Calculated properties

WSiO5 in C2/c by r2SCAN -> volume per atom 12.6 Å3/atom
K2NiF4-type Sr2ZrO4 by r²SCAN0 -> computed VBM–CBM gap 5.95 eV